DFT results

Q: What does HSE06-D3(BJ)//r2SCAN+rVV10 give for the reaction Zr* + 4 F* + HBr(g) → Zr vacancy + ZrF3Br(g) + HF(g) at a top Zr atom (originally bonded to 6 F) on beta-ZrF₄ (1̄11) (surface unit cell of 1.80 nm²) (remark: r2SCAN+rVV10 missed its lab check on which materials etch)?
A: The ΔE_overall per atom removed is 2.54 eV.